Computed values

tetragonal Au-In-Al-Sn compound Au2InAl2Sn (P-4m2) (temperature: 600, phases: crystal) was studied in DFT (r2SCAN), where its volume of the crystal at 600 K, by ab initio dynamics equals 21.69 Å³ per atom.